Computed values

crystal & case & method & remark & energy of the crystal that it was cut from relative to the bulk monoclinic (P21/c) phase [meV per cation] \\
\hline
freestanding HfO$_{2}$ membrane with (111) faces and 4 cation layers, derived from the cubic Fm-3m polymorph & uncovered surfaces, symmetry kept fixed & one-shot HSE06 on r2SCAN+rVV10 orbitals and geometries & not checked against measurements & 238.1 \\